First-principles data

formula; space group; theory; theoretical least direct gap [eV]
beta-GeS2; P21/c; optB86b-vdW; 2.21